* monoclinic Bi5Sb7 (No. 8), (010) surface plane, 13.2 Å film: BEEF-vdW (remark: doubtful: the gap is so narrow that the bands may be crossed or inverted) calculated band gap 0.05 eV